According to MEAM (force field), CoPd$_{2}$ in #139 has a G$_{H}$ of 94.27 GPa, an E$_{VRH}$ of 251.8 GPa, an elastic modulus C$_{11}$ of 362.7 GPa, an elastic modulus C$_{12}$ of 190.6 GPa, an elastic modulus C$_{13}$ of 211.1 GPa and an elastic modulus C$_{33}$ of 346.5 GPa.
According to DFT-PBEsol, CsB$_{3}$H$_{3}$ in #225 has a calculated widest DOS gap near the Fermi level E$_{F}$ of 4.108 eV and a calculated E$_{gap}$ (HOMO-LUMO) of 4.108 eV.
At the PET-OMat-S (machine-learned potential) level, Ti2TaMn3 in P4/mmm shows an elastic modulus C$_{44}$ of 49.07 GPa, a Poisson's ratio (Voigt–Reuss–Hill average) of 0.332, a longitudinal wave velocity of the polycrystalline aggregate of 5.469 km s⁻¹, a transverse acoustic velocity v$_{T}$ in polycrystalline form of 2.745 km s⁻¹ and a Θ$_{D}$ (elastic) of 383.4 K.
At the r2SCAN+D3(BJ) level, an Al$_{Sc}^{0}$ center in Sc$_{2}$Zn$_{3}$Al in #194 (36-atom supercell, elemental reference states) shows an E$_{f}$ of 1.19 eV.
According to r2SCAN+rVV10, Ca$_{2}$MnI$_{6}$ in #148 has a total magnetic moment per atom of 0.56 μB/atom.
At the DFT (LDA) level, a sheet of MgGeF$_{4}$ in #1 (2 layers thick) shows a direction-averaged hole mass m$_{h}$ (harmonic mean) of 2.527 m_e.
At the DFT-PBEsol level, IrPtPd4Ge8 in P-1 shows a volume per atom of 16.6 Å³/atom.
At the DFT-HSE06 level, MnFe$_{3}$Co in #8 shows a calculated band-gap energy of 0.00 eV.
At the DFT-HSE06 level, ε1-copper germanide (remark: doubtful: it includes the strain energy of another functional's geometry) shows an enthalpy of formation of -0.03 eV atom⁻¹.
At the HISS level, Co$_{3}$Ag$_{2}$Cu$_{2}$ in #107 shows a total magnetic moment per atom of 0.88 μB/atom.
At the DFT-r2SCAN level, a Cd$_{Te}^{0}$ center (site 2 of 2) in Cd$_{7}$Se$_{5}$Te$_{2}$ in #160 (42-atom supercell, elemental reference states) shows an E$_{f}$ of 2.85 eV.
At the DFT-r2SCAN level, the (001) surface of Ti2RhSi2 in C2/m (7.9 Å film) shows a surface energy γ of 2.24 J m-2.
At the DFT-PBEsol level, Hf$_{4}$NbC$_{2}$N$_{3}$ in #107 shows a volume per atom of 11.5 Å³/atom.
At the DFT-PBEsol level, the (010) AuCu$_{4}$ surface in #71 (3.5 Å thick film) (remark: doubtful) shows a D(E) averaged from about 0.2 eV below to about 0.2 eV above E$_{F}$ of 0.335 states/eV per atom.
According to SCAN+rVV10, a N$_{O}$ center in strontium indate in #227 (1/16 substitution) (remark: doubtful: it includes the strain energy of another functional's geometry) has a substitution energy of 4.98 eV.
At the DFT-HSE06 level, CoVO4 in Cmcm shows a calculated direct band gap of 3.279 eV.
At the r2SCAN+rVV10 level, a Vac$_{C}^{0}$ center in Zr$_{5}$C$_{2}$N$_{3}$ in #139 (50 atoms per supercell) shows a D(E) averaged from about 0.4 eV below to about 0.4 eV above E$_{F}$ of 0.253 states/eV per atom.
According to DFT-r2SCAN, HfRuRhIn in #216 has a length of lattice vector a of 6.417 Å.
According to HISS+SOC, the (100) La$_{3}$NOS$_{2}$ surface in #12 (7.8 Å thick film) has an ionization energy of 4.61 eV.
At the r2SCAN+SOC level, a Ge$_{Ga}$ center (next to 6 Ga, 3 Nb and 3 V) in Nb$_{3}$VGa$_{2}$C$_{2}$ in #156 (1/8 substitution) (remark: doubtful: it includes the strain energy of another functional's geometry) shows a substitution energy of 0.09 eV.
At the MACE-MPA-0 (machine-learned potential) level, TiTaCo$_{2}$AlNi$_{3}$ in #25 (remark: doubtful: the cell and its end members may not have kept one structure) shows a ΔH$_{mix}$ relative to TiTaCo$_{2}$Al$_{4}$ (Pmm2) and TiTaCo$_{2}$Ni$_{4}$ (Pmm2) of -37.41 meV atom⁻¹.
According to TM, MnCdAl$_{4}$O$_{8}$ in #216 has a volume per atom of 10.2 Å³/atom.
According to DFT-PBEsol, ordered W$_{1.5}$Mo$_{0.5}$Cr in #123 has a bulk modulus B$_{0}$ of 300 GPa.
At the DFT (LDA) level, the (110) surface of Rh2Cu5 in C2/c (8.3 Å film) shows a vacuum work function of 4.94 eV.